{"formula": "HfV₂Se₄", "sg": "Imma, #74", "xc": "HSE06", "largest single-site spin moment (m_max) [Bohr magnetons]": 2.552}
{"formula": "CrAuSe₄", "sg": "P2/m, #10", "xc": "r2SCAN+rVV10", "largest single-site spin moment (m_max) [Bohr magnetons]": 2.971}
{"formula": "SrVZnF₆", "sg": "P312, #149", "xc": "ωB97X", "largest single-site spin moment (m_max) [Bohr magnetons]": 2.696}
{"formula": "MnO", "sg": "Cmc2₁, #36", "xc": "B3PW91", "largest single-site spin moment (m_max) [Bohr magnetons]": 4.354, "expt.": "MnO (Fm-3m): ordered moment = 4.79 μB (for Mn)"}
{"formula": "GdGaO₃", "sg": "R3̄c, #167", "case": "in the GdAlO₃ lattice", "xc": "PBEsol", "largest single-site spin moment (m_max) [Bohr magnetons]": 6.840}
{"formula": "CuCrSe₂", "sg": "R3m, #160", "xc": "HSE12", "largest single-site spin moment (m_max) [Bohr magnetons]": 3.166}
{"formula": "MgMnC2O6", "sg": "R-3", "case": "-0.5% biaxial strain in the (10-10) plane", "xc": "HSE06", "largest single-site spin moment (m_max) [Bohr magnetons]": 4.501, "ΔE vs. the undeformed cell [meV atom⁻¹]": 0.311, "direction-averaged in-plane stress σip (positive for tension) [GPa]": -1.009}
{"formula": "MgHg₂MnTe₄", "sg": "P4̄m2, #115", "xc": "TPSS", "remark": "not the ground state", "largest single-site spin moment (m_max) [Bohr magnetons]": 4.333}